Computed values

In2KF7 (No. 65); DFT-PBEsol; min. optical phonon freq. at Γ (imag. as negative): 49.07 cm⁻¹; average high-frequency dielectric constant: 2.355; static refractive index n(0) averaged over directions: 1.535
Sn2CdPbSe4 (No. 10), under uniaxial strain of +1.5% in the [100] direction, other dimensions fixed; DFT (r2SCAN); min. optical phonon freq. at Γ (imag. as negative): -33.80 cm⁻¹